formula, space group, case, functional, remark, result
hydroxylated (0001) slab of hexagonal La2O3 (OH coverage: 10.0 nm⁻²), -, "surface O atom (bonded to 3 La, and to Al of the adsorbate; 0.7 Å below the adsorbate-free surface's top heavy atom) beside the adsorbed product of the step O-H* + AlMe2(OiPr) → O-AlMe(OiPr)* + CH4, adsorbate coverage of 0.83 per nm²", HSE06 ΔSCF on r2SCAN+rVV10 geometries, "its lab check passed, but had no case like this; one of several forms of this termination; the surface is metastable, as it has a lower form; the substrate's O line converged slowly; the product may have lower forms; a little less sure, as it converged slowly", core-level O 1s binding-energy shift (relative to the substrate's own line) 0.78 eV
a-Al2O3-coated a-InGa3Zn2O8, -, O atom (bonded to 3 Al at 1.77 to 2.01 Å; 4.1 Å from the defect's centre; 4.1 Å into the amorphous Al2O3 from the other interface) at an O vacancy (charge +2; 5.2 Å into the amorphous Al2O3 from the interface) in a stack, HSE06 ΔSCF, atoms' shifts narrowly missed their lab check; one small model of the interface, core-level O 1s binding-energy shift (relative to the same atom without the defect) 1.99 eV
monoclinic hafnium dioxide, P2_1/c, "aluminum–copper complex (Al_Hf–Cu_i), charge +2, atom: O with 1 Cu at 1.81 Å, 1 Al at 2.19 Å and 2 Hf at 2.26 to 2.28 Å, 1.8 Å from the defect", r2SCAN ΔSCF, "such values missed their lab check; less sure, as charge may have moved towards the hole", core-level O 1s binding-energy shift (relative to the same site in the perfect crystal) 0.97 eV; core-level O 1s binding-energy shift (relative to the mean over O's sites in the perfect crystal) 0.73 eV; final-state (screening) part of the O 1s shift (relative to the same site in the perfect crystal) -0.70 eV
Si4O5N2 on (001)-oriented Si, -, O atom (bonded to 2 Si at 1.62 to 1.63 Å with an angle of 151°; 2.3 Å from the defect's centre; 0.3 Å into the amorphous Si4O5N2 from the interface) at interstitial H (charge +1; 1.3 Å into the Si from the interface) in a stack, PBEsol ΔSCF on HSE06 geometries, atoms' shifts narrowly missed their lab check; one small model of the interface, core-level O 1s binding-energy shift (relative to the same atom without the defect) 0.61 eV; initial-state part of the O 1s shift (relative to the same atom without the defect) 0.69 eV; final-state (screening) part of the O 1s shift (relative to the same atom without the defect) -0.08 eV